Calculated properties

Ca2MgS3 (P-3m1) | PET-OMat-S (machine-learned potential) | bulk modulus B0: 62 GPa
tetragonal SrCa₂Au (P4mm), neutral Au_Ca defect (next to 4 Au, 8 Ca and 1 Sr), 32-atom cell, chemical potentials of the pure elements | LDA (remark: doubtful: it includes the strain energy of another functional's geometry) | ΔEf: 0.39 eV
monoclinic OsRuP₄ (P2/m), (110) slab, film thickness 7.5 Å | vdW-DF-cx (remark: doubtful: it includes the strain energy of another functional's geometry) | surface energy γ: 2.01 J m⁻²
LiTlSe2 (I-42d), (110) surface, 6.3 Å film | vdW-DF3-opt1 | calculated band gap: 1.23 eV